First-principles data

Compound & System & Theory & Remark & Result \\
\hline
F diffusion into the Al-terminated NiAl(100) surface & F overlayer of areal density 4.5 nm⁻² (3 atoms per cell), most weakly held atom penetrating from its optimal site no more than 2.15 Å beneath the surface to its optimal site 2.15 to 4.3 Å beneath it, remainder left adsorbed & BEEF-vdW + harmonic transition-state theory on rescaled rev-vdW-DF2 geometries and vibrations & not checked against measurements; metastable, as a structure with another adatom moved lies lower & log₁₀(k/s⁻¹) at 200 °C 1.8; log₁₀(k/s⁻¹) at 300 °C 3.7; log₁₀(k/s⁻¹) at 400 °C 5.0 \\
second intermediate in the aqueous cleavage of the Si-O bond of Si(CH3)(OH)2-OSi(OH)3 (a cluster model of a low-k organosilicate) by H2F3⁻ & 3 further explicit waters, etchant at 1 mol/L, associative path; at this point: adduct & B3LYP-D4/C-PCM & - & distance between the central Si and the leaving O 1.974 Å; new Si–F bond length 1.711 Å; ∠(new ligand–central atom–leaving group) 173 ° \\
β-Si3N4(0001) with 6.0 × 10¹⁴ NH2/cm² and 6.0 × 10¹⁴ NH/cm² & etch step (*N)2(*NH)Si(SH) + HF(g) + H2O(g) → (*N)2SiF(SH) + *NH2 + H2O(g) (HF breaking the Si-N back bond (to *NH), with H2O as the proton's relay), periodic slab with a lateral area of 1.50 nm² & HSE06-D3(BJ)//r2SCAN+rVV10 & not checked against measurements; other bonds change too & energy of the separated products relative to the separated reactants for the best site found 1.34 eV \\
zinc-blende SiGe & complex of P substituting for Ge and a Si monovacancy, ordered alloy, q = -1, C3v & RPBE at r2SCAN's lattice & the ground state's spin is unsure; another spin is lower in r2SCAN & mean P–Si distance over 3 neighbors of the defect P atom in a 64-site cell with one k-point 2.310 Å \\